According to ωB97X-D3(BJ), the product complex of the gas-phase reaction Ru(C2H5)Cp(CO)2 + Si(OH)3(Si(OH)3) → Ru(Si(OH)3)Cp(CO)2 + Si(OH)3(CH2CH3) (singlet; second reactant: a molecular model of an oxygen vacancy, which is an Si-Si bond; surface modeled: silica) has a Si–C separation for the bond created by the reaction of 1.85 angstrom and a Si-C Mayer bond order (bond formed by the reaction) of 1.12.
At the rev-vdW-DF2 level, *CH3CH2I → *CH3CHI + *H on Ru(0001) predosed with chlorine to 5.9 atoms nm⁻² (slab cell with a surface area of 1.02 nm²) (remark: this method missed its lab check on clean surfaces' barriers; the barrier may be too high, as the path starts above the reactants' lowest state; any barrier to entering the layer is left out) shows a transition-state level on the energy profile, with the gas-phase reactant as zero of -0.19 eV.
At the r2SCAN ΔSCF level, an O atom (neighbours Zn at 2.06 Å (which has 4 O), In at 2.17 Å (5 O), In at 2.18 Å (6 O), In at 2.18 Å (5 O); 3.25 Å from the defect) at an O vacancy (charge 0; the missing O was bonded to 3 In and 1 Zn; nearest metals In at 1.6 Å, Zn at 1.8 Å, In at 2.0 Å, In at 2.9 Å and In at 3.7 Å) in amorphous indium-zinc oxide (2:1 In:Zn) (remark: not checked against measurements; a learned potential made the glass; includes a lasting rearrangement of the glass) shows an O 1s core-level shift (CLS) from the mean O binding energy in the pristine film of 0.04 eV.
According to HSE06, a polar-face SiO2/4H-SiC structure with one C atom near the interface replaced by O (0.5 Å into the 4H-SiC from interface 1, the Si face, (0001), of 4H-SiC against SiO2, at a site bonded to 4 Si, Fermi level at the VBM of 4H-SiC, against O2 molecules and graphite) (remark: one site in one model; not checked against measurements) has a ΔH_f (q = +2) of -3.98 eV and a ΔH_f (q = 0) of -0.51 eV.
According to r2SCAN+rVV10//rev-vdW-DF2, Al(N(CH3)2)2 adsorbed on Al-terminated θ-CuAl2(001) precovered with 13.7 O per nm² (slab cell with a surface area of 1.46 nm²) (remark: the same calculation in rev-vdW-DF2 missed its lab check on clean surfaces; the surface itself rearranges; the layer rearranges into a lower form than its reference; may include a further rebuilding of the surface) has an E_f (vs. Al(s), CH4(g), NH3(g), H2(g)) of 0.66 eV and a ΔΔE_ads vs. clean surface (positive = weaker binding) of -1.31 eV.
At the PBEsol ΔSCF on r2SCAN+rVV10 geometries level, a C atom (bonded to 2 F, and to O and Hf of the surface) of intact adsorbed CF2 on amorphous HfO2 with 6.7 OH per nm² (coverage 0.84 per nm²) (remark: not checked against measurements; one small patch, and a learned potential made the glass; partly dissociated, with a bond stretched by over 18%; at best metastable, as a reacted form is lower; a bond of the surface opens) shows a ΔE_B(C 1s) relative to C bound to 2 F in CF2(g) of -5.17 eV.
At the rev-vdW-DF2 level, the reaction SiH4* + Cl* → SiH3* + HCl* on Si-terminated PtSi(011) (axes b < a < c) precovered with 6.3 Cl per nm² (slab cell with a surface area of 1.58 nm²) (remark: this method missed its lab check on clean surfaces' barriers; only an estimate, as no saddle converged) shows a change in transition-state energy from the clean surface, with both energies relative to the gas of 0.72 eV.
At the RPBE//rev-vdW-DF2 level, the reaction MoH2Cp2* → MoHCp2* + H* on Mo(321) precovered with 10.8 NH per nm² (slab cell with a surface area of 1.67 nm²) (remark: a pose with a barely broken bond is lower; an adsorbed state may be short-lived; no saddle, as the path falls straight to the products; the reactant is unbound in this method, so this means little) shows a barrier along the proposed path, relative to the adsorbed reactant of 2.49 eV.
At the rev-vdW-DF2//r2SCAN+rVV10 level, the etch step Cl2(g) → Cl (on a further Ge) + Cl (on a further Si), with the surface's Si-Ge parted (the first reaction of Cl2 near the Ge-Si back bond of (*Ge)(*Si)(*SiH)GeH) on H/Si0.5Ge0.5(100)-(2×1) at a coverage of one H on each dimer atom (at a site with one Ge that starts bonded to H at 1.54, Si at 2.40, Si at 2.46 and Ge at 2.44 Å, 1.22 nm² cell) (remark: not checked against measurements; one random arrangement of the alloy) shows a ΔE_ads prior to reaction (< 0 when bound) of -0.34 eV and a product energy relative to the separated reactants of -2.95 eV.
At the r2SCAN+rVV10 level, Pd adatom on free-standing single-layer hexagonal BN with a four-atom vacancy (one N plus its three nearest neighbours) whose 6 rim atoms are singly H-terminated (adsorbed state, relaxed) shows a shortest Pd-H distance of 2.14 angstrom.
According to TASK on r2SCAN geometries, 4H-SiC (P63mc) at a substitutional Pb doping level of 7.6×10²⁰/cm³ (1.56% of C lattice sites) (periodic neutral impurity centers of 3m symmetry, hexagonal site with a first shell of 4 Si, pristine r2SCAN lattice vectors, non-SOC calculation) (remark: the same calculation in HSE06 missed its lab check; another form is close in energy, and other methods may prefer it; other states lie between the host-like edges) has a computed ΔE_g on doping (host-like band edges) of 0.100 eV.
According to ωB97M-V/SMD//B3LYP-D4 with no outer waters, the aqueous equilibrium [Mn(H2O)6]³⁺ + C2O4²⁻ ⇌ [Mn(C2O4)(H2O)4]⁺ + 2 H2O (ligand, in any protonation state: oxalate) (remark: this method missed its lab check; the method's mean absolute error on like measurements is 9.3 log units) has a log₁₀ K_bind (25 °C) of 32.6 and a standard reaction free energy ΔG° at 25 °C of -185.9 kJ/mol.
According to HSE06, Ga on Al's site next to a vacancy of Al in alpha-Al2O3 in R-3c (charge -1, spin 1, about C1 symmetry, nucleus: Al with 6 O at 1.89 to 1.94 Å, part of the defect, 3.74 Å from the atom with the most spin) has an aluminum-27 nuclear quadrupole coupling eQV_zz/h of 3.84 MHz, a quadrupole asymmetry parameter of 0.43 and a Voronoi spin population of the atom of 0.000 electrons.
According to ωB97X-D3(BJ), an intermediate of the gas-phase protolysis Ru(Me-amd)2(CO)2 + HCl → Ru(Me-amd)Cl(CO)2 + HMe-amd (singlet, whose only reacting bonds are the old Ru-N and the new H-N; HMe-amd: N,N'-dimethylacetamidine, Me-amd: N,N'-dimethylacetamidinate) has a d(Ru–N) for the bond broken by the reaction of 2.13 angstrom, a Mayer bond index of the Ru-N bond that the reaction cleaves of 0.86, a d(H–Cl) for the bond broken by the reaction of 1.85 angstrom, a Mayer bond index of the H-Cl bond that the reaction cleaves of 0.40, a Ru–Cl separation for the bond created by the reaction of 4.45 angstrom and a Ru-Cl Mayer bond order (bond formed by the reaction) of 0.03.
According to r2SCAN, substitutional Cu_Ni at the coincidence boundary between NiAl (110) and N-terminated wz-AlN (000-1) (substituting on the most compressed Ni site, one solute atom per 0.93 nm², matched at 8:11 surface cells, rotated by 12.4°, AlN strained by 3.7% and -2.7%) (remark: not checked against measurements; an idealized interface, with no sites tried inside the AlN) has a segregation energy relative to a substitutional site in bulk NiAl (negative = favorable segregation) of -0.33 eV.
At the DD-r2SCAN level, a substitutional Ga impurity at the Hf site paired with an O vacancy in ordered Hf0.5Zr0.5O2 in Pc, No. 7 (2Hf+1Zr-coordinated O site (mean 2.11 Å), net spin polarization 0 μB in the +1 charge state and 1 μB in the 0 charge state, +1 state taken in its metastable configuration) (remark: one charge is never the lowest (negative U); the host also self-traps holes; such values missed their lab check) shows a vertical PL energy, valence band hole captured by the defect at q = 0 of 2.94 eV and a vertical photoionisation energy for hole release from charge state +1 of 5.67 eV.
At the DD-PBE0 on HSE06 geometries level, Cl on O's site next to Ta on Zr's site in monoclinic ZrO2 in P21/c (charge +1, spin 1/2, on the O site with 3 Zr at a mean 2.09 Å, about C1 symmetry, nucleus: Zr with 7 O at 2.04 to 2.32 Å, 4.0 Å from the atom with the most spin) (remark: hardly checked against measurements for such a metal; the isotropic part is numerically unsure by about 3 MHz; the isotropic part lacks core polarization) shows an a_iso(⁹¹Zr) of 4.54 MHz.
At the harmonic transition-state theory on rev-vdW-DF2 level, the NiSi(010) surface step CH3CHCH2N(CH3)CH3(ad) → CH3N(CH3)CH2CHCH2(ad) + H(ad) (Ni/Si-terminated, cell edges b < a < c) (remark: this method missed its lab check on barriers) shows a log10(k_f/s⁻¹) at 200 °C of -1.7, a log10(k_f/s⁻¹) at 300 °C of 0.9, a log10(k_f/s⁻¹) at 400 °C of 2.7 and a log10 of the backward rate constant in site⁻¹ s⁻¹ at 300 °C and unit coverages of -2.5.
At the r2SCAN-D4//ωB97X-D3(BJ) level, the gas-phase ion-pair formation e⁻ + Co(acac)(C4H6) → Co(C4H6)⁺ + acac⁻ + e⁻ (acac: acetylacetonato, ligand: butadiene) (remark: not checked against measurements) shows a thermodynamic energy threshold E_thr at 0 K of 8.37 eV.
At the r2SCAN+rVV10//rev-vdW-DF2 level, H2 on F-precovered Rh(111) (11.9 F/nm²) (slab cell with a surface area of 1.01 nm²) (remark: the same calculation in rev-vdW-DF2 missed its lab check on clean surfaces; the slab's lower magnetic state isn't used) shows an adsorption energy E_ads (negative = bound) of -0.44 eV.
At the r2SCAN+rVV10 level, polar orthorhombic ZrO2 with Ti substituting for 12.5% of the cations (epitaxial constraint: polar phase (001), biaxial strain -2%, orientation of lowest energy for this phase, 1 SQS, Zr28Ti4O64) (remark: not checked against measurements) shows a min(a_pc, b_pc, c_pc) of 4.916 angstrom, a second-longest pseudocubic lattice parameter of 5.155 angstrom and a longest pseudocubic lattice parameter of 5.279 angstrom.
At the HSE06 on r2SCAN geometries level, a Zn atom (bonded to 4 O; 3.68 Å from the defect) at an O vacancy with one H 2.9 Å away (charge -1; as H on metal; the missing O was bonded to 1 In and 3 Zn; the metals nearest to the vacant site are Zn at 1.5 Å, Zn at 1.6 Å, Zn at 1.9 Å, In at 2.7 Å and In at 2.9 Å) in amorphous indium-zinc oxide (1:2 In:Zn) (remark: such values missed their lab check; a learned potential made the glass; metals trap two of the electrons, and in HSE06 such forms are almost never as stable as charge +1; the sign means little, as η is near 1) shows a ⁶⁷Zn quadrupole coupling C_Q (eQV_zz/h) of -17.5 MHz.
At the HSE06 level, a substitutional Mg impurity at the Al site paired with a substitutional Mg impurity at the Al site in AlN (charge +1, spin 3/2, about C1 symmetry, nucleus: Al with 4 N at 1.86 to 1.91 Å, 3.74 Å from the atom with the most spin) (remark: the isotropic part lacks core polarization) shows a ²⁷Al isotropic hyperfine coupling constant of -10.6 MHz and a b(²⁷Al) = (A_∥ − A_iso)/2 of 0.63 MHz.
At the PBEsol on r2SCAN geometries level, the recoil ejection of GaCl from the surface of initially bare GaAs(110), then modified (added Cl: 5.9 per nm²) (kick along the outward normal to the group GaCl as a whole, which has 2 Ga-As and 1 Ga-Cl bonds to the surface and whose Ga lies 1.95 Å below the highest atom, 1.35 nm² cell at 0 K) (remark: not checked against measurements) shows an E_removal (neutral GaCl to infinite separation, unrelaxed) of 3.30 eV.
According to PBEsol, diffusion of the Al self-interstitial along the coincidence interface of RuAl(110) with N-terminated TiN(111) (surface cell ratio 13:21, misorientation 11.3°, ε1 = 1.7% and ε2 = -1.2% in TiN) (remark: the same calculation in r2SCAN missed its lab check; an idealized interface; the defect's lowest form includes an antisite, and might come apart; a path might leave an antisite behind) has a minimum migration barrier over directions, relative to the bulk value of 1.44 eV and a migration barrier in the easiest direction minus the bulk's, plus the segregation energy of -1.61 eV.
At the optB88-vdW//rev-vdW-DF2 level, Co(CH2CHCH2)(CO)3 adsorbed on Co(0001) (remark: the same calculation in rev-vdW-DF2 missed its lab check on binding energies; a ligand is bound by another atom than usual) shows a harmonic ΔG_ads at 200 °C, 10 Pa of -1.08 eV, a harmonic ΔG_ads at 300 °C, 10 Pa of -0.78 eV and a harmonic ΔG_ads at 400 °C, 10 Pa of -0.48 eV.
At the TASK on r2SCAN geometries level, V-substituted 4H-SiC (P63mc, dopant concentration 7.6×10²⁰ cm⁻³, 1.56% of Si positions) (neutral impurity under periodic boundary conditions, cubic-like (k) site surrounded by 4 C, site-symmetry group m (C_s), cell held at the undoped r2SCAN lattice, without spin-orbit coupling) (remark: not checked against measurements; another form is close in energy, and other methods may prefer it) shows a dopant-induced energy shift of the lowest level arising from conduction-band-edge splitting in the majority-spin channel of -0.275 eV, a share of spectral weight held by the lowest level resulting from the splitting of the majority-spin CBM of 11 %, a shift ΔE of the second-lowest CBM-derived majority-spin level upon doping of -0.234 eV, a spectral weight of the second-lowest level into which the conduction band edge splits, majority spin of 13 %, a shift upon doping of the third-lowest split CB-edge level, spin-majority of -0.089 eV and a percentage spectral weight of the third-lowest split CBM level, majority-spin channel of 25 %.
According to ωB97M-V/SMD//B3LYP-D4, the 1st intermediate of aq. Si-O cleavage by H3PO4 (Si(OSiH3)(OH)2-OSiH3, cluster model for SiO2) (4 further explicit waters, etchant at 1 mol/L, associative path; at this point: adduct) has a Wiberg bond index of the Si–O bond to the leaving group of 0.58, an IAO charge on the central Si atom of 1.87 e and a q_IAO(leaving O) of -1.04 e.
At the LC-ωPBE-D3(BJ)/SMD//B3LYP-D4 level, the oxidation of the Si-Si bond in the silicon cluster model Si(SiH3)2F-SiH3 by aqueous H2O2/HF (+3 explicit H2O, [preassociated etchant] = 1 M, stepwise oxidation) (remark: this method missed its lab check) shows a Gibbs free energy barrier at 25 °C (largest rise from the reactants or any preceding minimum) of 106.2 kJ/mol and a common logarithm of the transition-state theory (TST) rate per bond per second with 1 molar pre-associated etchant at 25 °C of -5.8.
At the r2SCAN level, N on O's site with added H near the interface of amorphous Al2O3 on amorphous InGaZnO4 (6.5 Å into the amorphous InGaZnO4 from interface 1) (remark: one site in one model; includes a wider rearrangement of the stack; the passivant doesn't stay bonded at the defect; an unsure charge correction; not checked against measurements) shows an energy released on binding a free H atom, with the defect in charge state +4 both before and after of 4.59 eV.
According to r2SCAN on HSE06 geometries, In on Ga's site next to Mn on Ga's site in wurtzite GaN in P63mc (charge 0, spin 2, about Cs symmetry, nucleus: Ga with 4 N at 1.93 to 1.96 Å, 3.23 Å from the atom with the most spin, mean of 2 alike) has an e²qQ/h for ⁶⁹Ga of -6.60 MHz and a Voronoi spin population of the atom of 0.013 electrons.
According to optB88-vdW//rev-vdW-DF2, the H2 adsorbate on the Al/Ru-terminated RuAl(110) facet (remark: the same calculation in rev-vdW-DF2 missed its lab check) has an adsorption energy E_ads (negative = bound) of -0.69 eV.